DFT results

Compound  Symmetry  Case  Theory  Remark  Result
Rh5Cu  P4/mmm  (102) surface  r²SCAN  -  specific surface energy 2.3 J/m²
SrRuSi2  Cmcm, orthorhombic  -  r²SCAN  -  G 59 GPa; elastic modulus 144 GPa
Cu16MnB15S32  P-4, tetragonal  -  r²SCANh  the magnetic order is undecided  largest atom-resolved magnetic moment 3.91 μB; μ_0M_s 0.05 T
Sc2FeCo5B2  P4/mbm, tetragonal  pair: Fe Sc  a learned potential  -  lowest energy to swap two atoms with a machine-learned force field (MLFF-optimized cells, not reoptimized by DFT) 1.03 eV; ΔE of the lowest-energy other atomic arrangement vs. the reference crystal by machine-learning force field (minimal cells, or any cell if clearly more stable than the reference, MLFF-relaxed and not DFT-relaxed) 58 meV/atom
Mg2NiRhSb2  P-4m2, tetragonal  -  r²SCAN  -  G 44 GPa; elastic modulus 115 GPa
EuLu6ZrMo12O48  P1, triclinic  -  PBE0  the magnetic order is undecided  largest atom-resolved magnetic moment 6.70 μB; μ_0M_s 0.06 T
Ir6Sn5B2  P-62m, hexagonal  -  r²SCAN  -  theoretical E_g 0.0 eV
(20-23)-oriented Ca6MnN5 surface  P6_3/mcm, hexagonal  -  r²SCAN  may be polar  specific surface energy 1.0 J/m²
Cu5In2Al3O10  C2/m  -  HSE  -  theoretical smallest direct gap 2.69 eV; theoretical band gap with SOC 2.66 eV
Zn9In(CN2)10  P1  (111) surface  r²SCAN  may be polar  specific surface energy 0.4 J/m²
Lu14Si14O47  Cm, monoclinic  -  r²SCAN  -  enthalpy of formation -3.4 eV per atom
Mg30Pt17Zn2  P-4m2, tetragonal  neutral Pt monovacancy  r²SCAN  -  change in net spin moment caused by a single vacancy 0.00 μB